DFT results

[r2SCAN+rVV10] unsupported (011) nanosheet comprising 6 cationic layers of m-ZrO₂ (P21/c), pristine surface (remark: not checked against measurements; the k-mesh can miss a band edge): ionisation energy (mean of both faces) = 6.29 eV, electron affinity (mean of both faces) = 2.09 eV, calculated band gap (counting any surface states) = 4.20 eV
[r2SCAN+rVV10] unsupported 8-cation-layer Hf₀.₅Zr₀.₅O₂ (112) slab cleaved from the tetragonal P42/nmc phase, indices in the a, b, c = 3.6, 3.6, 5.2 Å setting, Hf/Zr alternating plane by plane, after adsorption of 3 HCl per side per 37 Å² cell (remark: not checked against measurements; it may have no barrier to the lower form; sensitive to the arrangement of H; only metastable; the k-mesh can miss a band edge): ionisation energy (mean of both faces) = 8.09 eV, electron affinity (mean of both faces) = 4.41 eV, calculated band gap (counting any surface states) = 3.68 eV
[HSE06 on r2SCAN+rVV10 geometries] a free-standing (101) film of 3 cation layers cut from monoclinic (P21/c) HfO2, bare (remark: not checked against measurements; the film left that phase as it relaxed, and what it became depends on the search; the k-mesh can miss a band edge): ionisation energy (mean of both faces) = 8.53 eV, electron affinity (mean of both faces) = 3.02 eV, calculated band gap (counting any surface states) = 5.52 eV